monoclinic HfO₂, complex formed by F at an interstitial site and substitutional Al on the Hf site, charge -1, spin 1/2, about C1 symmetry, nucleus: O with 3 Hf at 2.06 to 2.13 Å, 2.49 Å from the atom with the most spin | DFT-HSE06 (remark: this charge is never the stable one) | oxygen-17 hyperfine interaction tensor eigenvalue closest to zero -0.46 MHz | ¹⁷O HFC principal value A_ii (second largest in magnitude) -0.59 MHz | largest-magnitude principal value of the ¹⁷O hyperfine tensor -18.6 MHz | core contribution to the ¹⁷O Fermi contact term 4.80 MHz